First-principles data

Formula & Case & Theory & Remark & Result \\
\hline
MeOH adsorbate on a clean TiC(100) surface & coverage 0.82 per nm², intact & r2SCAN+rVV10 & - & Bader charge on the adsorbate (net, positive for electron loss) -0.01 e; Φ(with adsorbate) − Φ(without adsorbate) -0.54 eV \\
Ir(hfac)(CO)2 adsorbed on Ir(211) precovered with 5.5 CH3 per nm² & 1.82 nm² cell, hfac: hexafluoroacetylacetonate & rev-vdW-DF2 & - & Bader charge on the adsorbate (net) -0.81 e; change in surface work function after adsorption 0.59 eV; highest harmonic wavenumber of the adsorbate 3116 cm⁻¹ \\
SiBr4 adsorbed on bare monoclinic HfO2(-111) & coverage 0.76 per nm², intact & r2SCAN+rVV10 & at best metastable, as a reacted form is lower in r2SCAN+rVV10; a bond of the surface opens & Bader charge on the adsorbate (net, positive for electron loss) 0.15 e; vacuum level shift upon adsorption 0.56 eV \\
EtSH adsorbed on fluorinated wurtzite ZnO(0001), with 5.6 bridging F per nm² & coverage 0.92 per nm², intact & r2SCAN+rVV10 & the slab has an unscreened polarization field; a bond of the surface opens & Bader charge on the adsorbate (net, positive for electron loss) 0.16 e; vacuum level shift upon adsorption -0.84 eV \\
Si2H6* on NbSi2(10-12) (Si-terminated) with 16.3 F per nm² pre-adsorbed & 1.53 nm² cell & rev-vdW-DF2 & the surface itself rearranges; it may split as it lands; the layer has a lower arrangement that the search missed; may include a further rebuilding of the surface & Bader charge on the adsorbate (net) 0.04 e; change in surface work function after adsorption -0.03 eV; highest harmonic wavenumber of the adsorbate 2168 cm⁻¹ \\
SiH adsorbate on the silicon-terminated (110) face of Mo3Si already covered by 14.8 additional silicon atoms per square nanometer & 1.35 nm² cell & rev-vdW-DF2 & an adsorbed state may be short-lived; the layer has a lower arrangement that the search missed & Bader charge on the adsorbate (net) -0.03 e; change in surface work function after adsorption -0.11 eV; highest harmonic wavenumber of the adsorbate 2061 cm⁻¹ \\
Al(N(CH3)3) adsorbed on Rh(111) precovered with 9.9 AlCl per nm² & 1.01 nm² cell & rev-vdW-DF2 & the surface itself rearranges; the layer rearranges into a higher form than its reference, and a lower one may exist; an adsorbed state may be short-lived & Bader charge on the adsorbate (net) 2.11 e; change in surface work function after adsorption -1.54 eV \\
Si2Cl6 adsorbed on Si-terminated C54-TiSi2(111) precovered with 8.8 Br per nm² & 1.36 nm² cell & rev-vdW-DF2 & the surface itself rearranges; the layer rearranges into a lower form than its reference; the search may have missed a lower arrangement of the layer; may include a further rebuilding of the surface; the layer is metastable & Bader charge on the adsorbate (net) -0.01 e; change in surface work function after adsorption -0.01 eV; highest harmonic wavenumber of the adsorbate 584 cm⁻¹ \\
CH2 adsorbed on Al/Co-terminated CoAl(110) precovered with 7.7 CH3 per nm² & 0.91 nm² cell & rev-vdW-DF2 & - & Bader charge on the adsorbate (net) -1.00 e; change in surface work function after adsorption 0.05 eV; highest harmonic wavenumber of the adsorbate 2898 cm⁻¹ \\
SiFCH3 adsorbed on a Si-terminated ZrSi2(021) slab (axes c < a < b) & - & rev-vdW-DF2 & - & Bader charge on the adsorbate (net) 0.02 e; ΔΦ (after minus before adsorption) at one adsorbate per 0.92 nm² -0.29 eV; highest harmonic wavenumber of the adsorbate 3025 cm⁻¹ \\
SiH2I2 adsorbed on Si-terminated PtSi(011) (axes b < a < c) carrying 10.1 preadsorbed F per nm² & 1.58 nm² cell & rev-vdW-DF2 & the surface itself rearranges; the layer rearranges into a lower form than its reference; an adsorbed state may be short-lived; it may split as it lands; the layer has a lower arrangement that the search missed; may include a further rebuilding of the surface & Bader charge on the adsorbate (net) 0.08 e; change in surface work function after adsorption -0.03 eV; highest harmonic wavenumber of the adsorbate 2191 cm⁻¹ \\
Si-terminated HfSi(210) (lattice constants b < c < a) with adsorbed SiCl2SiCl3 & - & rev-vdW-DF2 & some starts fell apart, so it may be short-lived & Bader charge on the adsorbate (net) -0.91 e; ΔΦ (after minus before adsorption) at one adsorbate per 1.07 nm² 0.30 eV; highest harmonic wavenumber of the adsorbate 551 cm⁻¹ \\
COOH on (CH3)3CN/Mo(110) at a precoverage of 1.7 (CH3)3CN/nm² & 1.75 nm² cell & rev-vdW-DF2 & - & Bader charge on the adsorbate (net) -0.98 e; change in surface work function after adsorption 0.03 eV; highest harmonic wavenumber of the adsorbate 3542 cm⁻¹ \\
AlH(CH3) adsorbed on Al/Sc-terminated Al3Sc(111) precovered with 8.6 Br per nm² & 1.16 nm² cell & rev-vdW-DF2 & an adsorbed state may be short-lived & Bader charge on the adsorbate (net) 0.34 e; change in surface work function after adsorption -0.12 eV; highest harmonic wavenumber of the adsorbate 3043 cm⁻¹ \\
CH2CNCCH2 adsorbed on Co/Si-terminated CoSi2(110) & - & rev-vdW-DF2 & - & Bader charge on the adsorbate (net) -2.08 e; ΔΦ (after minus before adsorption) at one adsorbate per 1.21 nm² -0.40 eV; highest harmonic wavenumber of the adsorbate 3120 cm⁻¹ \\
CH3C(CH2)NCH surface species on NiSi(010) with Ni and Si in the outermost layer (axis lengths b < a < c) & - & rev-vdW-DF2 & - & Bader charge on the adsorbate (net) -1.74 e; ΔΦ (after minus before adsorption) at one adsorbate per 1.16 nm² -0.80 eV; highest harmonic wavenumber of the adsorbate 3053 cm⁻¹ \\
CO adsorbed on AlN(10-10) carrying a single OH on every top-layer Al and a single H on every top-layer N & coverage 1.08 per nm², intact & r2SCAN+rVV10 & the surface is metastable, as it has a lower form & Bader charge on the adsorbate (net, positive for electron loss) -0.01 e; vacuum level shift upon adsorption 0.01 eV \\
Cu(cyclo[CCHCHCHCH]) adsorbed on Al/Cu-terminated θ-CuAl2(101) & - & rev-vdW-DF2 & - & Bader charge on the adsorbate (net) -1.75 e; ΔΦ (after minus before adsorption) at one adsorbate per 1.41 nm² -0.06 eV; highest harmonic wavenumber of the adsorbate 3129 cm⁻¹ \\
C2H4 on hydroxylated β-Ga2O3(010) (5.8 terminal and 5.8 bridging OH per nm²) & coverage 0.73 per nm², intact & r2SCAN+rVV10 & - & Bader charge on the adsorbate (net, positive for electron loss) 0.02 e; vacuum level shift upon adsorption 0.05 eV \\
C2H5 adsorbed on Ru(0001) precovered with 2.9 tmm per nm² & 1.02 nm² cell, tmm: trimethylenemethane & rev-vdW-DF2 & - & Bader charge on the adsorbate (net) -0.29 e; change in surface work function after adsorption -0.10 eV; highest harmonic wavenumber of the adsorbate 3004 cm⁻¹ \\
trisilylamine adsorbed on bare β-Si3N4(0001) & coverage 0.67 per nm², intact & r2SCAN+rVV10 & the surface is metastable, as it has a lower form; at best metastable, as a reacted form is lower in r2SCAN+rVV10 & Bader charge on the adsorbate (net, positive for electron loss) -0.06 e; vacuum level shift upon adsorption -0.99 eV \\
SiH4 adsorbed on Si-terminated MnP-structured RhSi(011) (b < a < c) precovered with 8.8 Cl nm⁻² & 1.58 nm² cell & rev-vdW-DF2 & - & Bader charge on the adsorbate (net) 0.01 e; change in surface work function after adsorption 0.02 eV; highest harmonic wavenumber of the adsorbate 2188 cm⁻¹ \\
SiMe3Cl adsorbed on GaN(10-10), with one F on each top Ga and one H on each top N & coverage 1.01 per nm², intact & r2SCAN+rVV10 & at best metastable, as a reacted form is lower in r2SCAN+rVV10 & Bader charge on the adsorbate (net, positive for electron loss) 0.05 e; vacuum level shift upon adsorption -0.87 eV \\
SiH3SiH2SiH2 adsorbed on Si-terminated tetragonal MoSi2(112) precovered with 3.6 (Cp) per nm² & 1.65 nm² cell & rev-vdW-DF2 & the layer rearranges into a higher form than its reference, and a lower one may exist; the search may have missed a lower arrangement of the layer & Bader charge on the adsorbate (net) -0.01 e; change in surface work function after adsorption 0.08 eV; highest harmonic wavenumber of the adsorbate 2160 cm⁻¹ \\
SiH2Cl adsorbate on Co/Si-terminated CoSi(100) with a preadsorbed iPr-dad density of 0.6 nm⁻² & 1.56 nm² cell, iPr-dad: 1,4-diisopropyl-1,4-diazabutadiene & rev-vdW-DF2 & - & Bader charge on the adsorbate (net) -0.10 e; change in surface work function after adsorption 0.07 eV; highest harmonic wavenumber of the adsorbate 2104 cm⁻¹ \\
TMGa on the bare RuO2(110) surface & coverage 0.85 per nm², intact & r2SCAN+rVV10 & the slab's magnetism is unchecked; the slab's magnetism is probably much exaggerated; at best metastable, as a reacted form is lower in r2SCAN+rVV10 & Bader charge on the adsorbate (net, positive for electron loss) 0.38 e; Φ(with adsorbate) − Φ(without adsorbate) -0.52 eV; size of the Hirshfeld-partitioned spin moment on the adsorbed species 0.00 μ_B \\
H2O2 adsorbed on the bare (111) facet of Pt & coverage 0.94 per nm², intact & r2SCAN+rVV10 & at best metastable, as a reacted form is lower in r2SCAN+rVV10 & Bader charge on the adsorbate (net, positive for electron loss) 0.05 e; Φ(with adsorbate) − Φ(without adsorbate) -0.07 eV \\
ZrCl4-adsorbed slab of hydroxylated tetragonal SrTiO3(001), SrO-ended, with 3.3/nm² OH bridging pairs of Sr and 3.3/nm² lattice OH & coverage 0.83 per nm², intact & r2SCAN+rVV10 & the real surface's reconstruction is left out; the surface is metastable, as it has a lower form; a bond of the surface opens & Bader charge on the adsorbate (net, positive for electron loss) -0.39 e; vacuum level shift upon adsorption 2.42 eV \\
SiH3N(CH3)2 on silicon-terminated tetragonal WSi2(112) with a pre-existing N(CH3)2 coverage of 4.0 per nm² & 1.24 nm² cell & rev-vdW-DF2 & - & Bader charge on the adsorbate (net) 0.01 e; change in surface work function after adsorption -0.11 eV; highest harmonic wavenumber of the adsorbate 3001 cm⁻¹ \\
atomic Si adsorbed on Si-terminated NiSi2(111) precovered with 5.2 CH3 per nm² & 1.15 nm² cell & rev-vdW-DF2 & - & Bader charge on the adsorbate (net) 0.09 e; change in surface work function after adsorption 0.13 eV; highest harmonic wavenumber of the adsorbate 267 cm⁻¹ \\